Formula	Symmetry	Case	Method	Result
bismuth oxytelluride	I4/mmm	Ta_{Bi}, 1 out of 10	SevenNet-0 (machine-learned potential)	substitutional energy -1.94 eV
MnAlF5	Cmcm	Fe_{Mn}, 1 out of 6	r²SCAN	calculated largest energy gap near the Fermi level 1.513 eV; calculated HOMO-LUMO gap 1.513 eV